FeGeMoO₆ in P4₂nm
functional: r²SCAN+U
B/G: 2.00
longitudinal sound velocity: 8.36 km s⁻¹
transverse acoustic velocity: 4.58 km s⁻¹
Debye velocity: 5.10 km s⁻¹
T_Debye: 698 K
minimum lattice contribution to the thermal conductivity: 2.1 W/(m·K)